DFT results

We ran r2SCAN with the coupling to phonons on Zn₂Mg₃Ba [No. 191] (spin-orbit: if heavy) and found that its Sommerfeld coefficient γ (r2SCAN, SOC-corrected where applicable) is 13.60 mJ/(mol K²).